DFT results

BaPd₂As₂ [C2/m, no. 12] by PBE -> mean distance between the palladium site and the 4 closest atoms 2.598 Å